First-principles data

Within optB88-vdW//rev-vdW-DF2, the reaction Zn(C2H5)(acac)* → Zn(acac)* + C2H5* on Ni(111) (acac: acetylacetonate) (remark: this method puts whole depositions too far uphill) is found to have a reaction energy (each species adsorbed separately) of -0.16 eV.
An ordered monolayer of the phosphonic acid C4H11O3P (R-PO(OH)2 → RPO3H* + ½ H2, R = butyl) on pristine (111) facet of Cu (Γ = 3.64 molecules nm⁻², 1/cell) was studied in rev-vdW-DF2 (remark: this kind of calculation missed its lab check; such changes were mostly too negative), where its change in work function on coating equals -1.02 eV.